{"formula": "Ta-decorated Σ13 [001](320) symmetrical tilt boundary in fcc copper", "case": "substitutional at Cu site, 1.45 solute atoms/nm²", "xc": "PBEsol + Landauer transport", "remark": "the same calculation in r2SCAN missed its lab check on pure metals' clean boundaries; may not be converged", "excess specific resistance relative to the clean boundary [fΩ m²]": 0.302, "Sharvin-corrected specific resistance [fΩ m²]": 0.417, "mean reflection coefficient for electrons [%]": 32.8, "Landauer conductance divided by cross-sectional area [×10¹⁵ S/m²]": 0.7850}
{"formula": "Al at the Σ3 (112)[1-10] symmetric tilt grain boundary (coherent twin) in bcc W", "case": "substituting for W, 2.71 solute atoms per nm²", "xc": "PBEsol + Landauer transport", "remark": "the same calculation in r2SCAN missed its lab check on pure metals' clean boundaries; may not be converged", "excess specific resistance relative to the clean boundary [fΩ m²]": 0.377, "Sharvin-corrected specific resistance [fΩ m²]": 1.34, "mean reflection coefficient for electrons [%]": 55.3, "Landauer conductance divided by cross-sectional area [×10¹⁵ S/m²]": 0.4123}